Simulation summary

compound	space group	case	functional	remark	result
tetragonal Co-Ni-Be compound CoNi4Be	P4/mmm, No. 123	-	r2SCAN meta-GGA	-	density 8.45 g/cm³; energy above competing phases 26 meV/atom; cohesive energy 4.66 eV/atom; states at Fermi level 0.73 per eV per atom
tetragonal Mn-Fe-Al compound MnFeAl	P4/nmm, No. 129	-	r2SCAN+DMFT at 600 K with a fixed double counting, paramagnetic	-	paramagnet's gap by DMFT 0.0 eV; largest instantaneous local moment along one axis by DMFT 2.61 μB; lasting local moment by DMFT 1.64 μB
half-Heusler LiMgSb(110) slab	-	-	r2SCAN meta-GGA	-	surface energy 0.6 J/m2
valentinite (antimony sesquioxide)	-	(120) face	r2SCAN meta-GGA	-	surface energy 0.2 J/m2
BaSi6N8	Imm2	-	r2SCAN meta-GGA	-	magnetic moment 0.0 μB/atom
monoclinic calcium scandium ruthenium oxide Ca2ScRuO6	P2_1/c, No. 14	-	r2SCAN meta-GGA	-	bulk modulus 169 GPa
orthorhombic calcium zinc fluoride CaZnF4	Cmc2_1, No. 36	-	HSE06 hybrid DFT	-	calculated least direct gap 7.18 eV
cubic calcium ruthenium hydride Ca2RuH6	Fm-3m, No. 225	reaction: release_H2	the RPA on a reaction (on r2SCAN's orbitals)	-	energy to give off H2 by the RPA 1.87 eV per molecule
Y5ScN6	C2/m	-	r2SCAN+rVV10	-	formation energy -2.0 eV/atom
tetragonal dilithium cyanamide (Li2CN2)	I4/mmm, No. 139	-	HSE06 under pressure (with r2SCAN's cells and pressures)	-	least direct HSE06 gap's slope with the logarithm of the volume -1.46 eV
orthorhombic As2Te5	Fdd2, No. 43	-	r2SCAN+rVV10	-	volume 36 Å³/atom
monoclinic iron indium oxide Fe2InO4	C2/m, No. 12	-	r2SCAN meta-GGA	-	shear modulus 55 GPa; Young's modulus 148 GPa
MgMnAl	Imma	-	r2SCAN meta-GGA	-	volume 17 Å³/atom
orthorhombic Nd-Cu-Hg compound Nd2Cu2Hg	Cmmm, No. 65	-	HSE06 hybrid DFT	4f levels left out	calculated band gap 0.0 eV
K2AgF4	P21/c	-	r2SCAN meta-GGA	-	density 3.50 g/cm³; energy above competing phases 11 meV/atom; cohesive energy 3.45 eV/atom
orthorhombic calcium vanadium oxide Ca5V3O12	Pnma, No. 62	-	r2SCAN meta-GGA	not an altermagnet	spin polarisation of a current along its best direction 0.00 %; largest altermagnetic splitting 0.00 eV; mean altermagnetic splitting 0.000 eV